Computed values

Calculations on neptunium dihydride in No. 225 with HSE06 (remark: not the ground state; doubtful: the cells may be in different spin or electronic states, so their differences needn't come from the stated change) yield an average DOS within approximately ±0.4 eV of the Fermi level of 0.413 states/eV per atom, a degree of spin polarisation around E$_{F}$ of 55.57 % and a largest local magnetic moment (spin contribution) of 2.822 Bohr magnetons.